Simulation summary

We ran rev-vdW-DF2 on the reaction RuO(chd)* → Ru(chd)* + O* on Ru(10-15) (chd: 1,3-cyclohexadiene) and found that its Ru-O distance in the transition state (breaking bond) is 2.38 Å, its magnitude of the transition state's imaginary frequency (rigid slab) is 173 cm-1, its net Bader charge on the adsorbate in the transition state is -0.94 e and its zero-point correction to the forward barrier is 0.01 eV.